We ran PBEsol on Ca3GeO (space group Imma) and found that its energy of formation is -1.64 eV per atom. We ran RPA@r2SCAN on TiZrNi (space group I4mm) and found that its energy of formation is -0.23 eV per atom. When Sr3Ag2Sn2P4 (space group P-3m1) is calculated with AM05, the energy of formation is -0.52 eV per atom. When In3AlN2As2 (space group Cm) is calculated with LDA, the energy of formation is -0.16 eV per atom. We ran PBEsol on Pt6Zn2N (space group P4/mmm) and found that its energy of formation is 0.05 eV per atom. When Ba2Y2LiAg3 (space group I4mm) is calculated with WC (remark: doubtful: it includes the strain energy of another functional's geometry), the energy of formation is -0.17 eV per atom. When Ti2Zn (space group P-62m) is calculated with PBEsol, the energy of formation is -0.01 eV per atom. We ran r2SCAN on BaMgPO4F (space group C2/c) and found that its energy of formation is -3.18 eV per atom.